DFT results

1. orthorhombic YAsSe (Pnma, #62), (010) surface plane, 7.7 Å film: GGA-PBEsol average nearest-neighbour interatomic distance 2.685 Å, slab thickness d between the centres of the outermost atoms 6.650 Å, separation of the closest pair of atoms 2.563 Å
2. tetragonal LaIr₂GeSi (I4mm, #107), (100) surface plane, 4.1 Å film: r²SCAN average nearest-neighbour interatomic distance 2.440 Å, slab thickness d between the centres of the outermost atoms 3.310 Å, separation of the closest pair of atoms 2.311 Å
3. Zr4Cu3 (I4/mmm), (101) surface, 12.7 Å film: r²SCAN average nearest-neighbour interatomic distance 2.699 Å, slab thickness d between the centres of the outermost atoms 12.00 Å, separation of the closest pair of atoms 2.530 Å
4. tetragonal UNi₂P₂ (I4/mmm, #139), (100) surface plane, 5.6 Å film: GGA-PBEsol (remark: doubtful) average nearest-neighbour interatomic distance 2.320 Å, slab thickness d between the centres of the outermost atoms 3.954 Å, separation of the closest pair of atoms 2.182 Å